Simulation summary

InGa6AlN8 in P-42m, tetragonal, -2.4% isotropic strain within the (001) plane by MACE-MPA-0+D3(BJ) (machine-learned potential) => elastic strain energy 9.185 meV per atom, half-trace of the in-plane stress tensor (compression negative) -5.329 GPa
ordered LiCl0.5Br0.5 in P3m1, trigonal, +2% isotropic strain within the (0001) plane by DFT-PBEsol => elastic strain energy 1.685 meV per atom, half-trace of the in-plane stress tensor (compression negative) 0.585 GPa
BN (boron nitride), freestanding sheet, uniaxially strained by +1.2% along a shortest lattice vector by non-SCC DFTB+LJ (tight binding) => elastic strain energy 3.347 meV per atom, σ2D (uniaxial, tensile positive) 3.205 N/m
GaN (gallium nitride), -0.75% isotropic strain within the (0001) plane by PET-OMat-S (machine-learned potential) => elastic strain energy 1.694 meV per atom, half-trace of the in-plane stress tensor (compression negative) -3.131 GPa
HfZrTi2Ge4Si4 in C2, monoclinic, +1.2% uniaxial strain parallel to [100] by CHGNet 0.3.0 (machine-learned potential) => elastic strain energy 0.708 meV per atom, uniaxial stress (+ tensile, − compressive) 1.177 GPa
GaAlP2 in P3m1, +2% uniaxial strain along [1-100] by DFT-PBE => elastic strain energy 3.293 meV per atom, uniaxial stress (+ tensile, − compressive) 2.515 GPa
BaCaTi2O6 in P4/mmm, +3% biaxial strain in the (001) plane, other dimensions held by CHGNet 0.3.0+D3(BJ) (machine-learned potential) => elastic strain energy 25.60 meV per atom, half-trace of the in-plane stress tensor (compression negative) 10.58 GPa
Ta2CS in R-3m, -3.6% biaxial strain in the (10-10) plane, other dimensions held by PET-OMAD-S (machine-learned potential) => elastic strain energy 57.64 meV per atom, half-trace of the in-plane stress tensor (compression negative) -20.86 GPa
SnGeSi2O8 in Cmm2, orthorhombic, +2.4% uniaxial strain parallel to [100] by rigid-ion Morse (force field) => elastic strain energy 6.085 meV per atom, uniaxial stress (+ tensile, − compressive) 8.338 GPa
B1 silver bromide, +1% isotropic strain within the (111) plane by DFT-PBEsol => elastic strain energy 0.497 meV per atom, half-trace of the in-plane stress tensor (compression negative) 0.350 GPa
W2Mo2S3Se5 in P3m1, +1.6% biaxial strain in the (0001) plane, other dimensions held by PET-OMAD-S+D3(BJ) (machine-learned potential) => elastic strain energy 7.852 meV per atom, half-trace of the in-plane stress tensor (compression negative) 4.262 GPa
bcc tantalum, +2.4% [110] uniaxial strain, lateral dimensions fixed by SevenNet-l3i5 (machine-learned potential) => elastic strain energy 6.804 meV per atom, uniaxial stress (+ tensile, − compressive) 4.763 GPa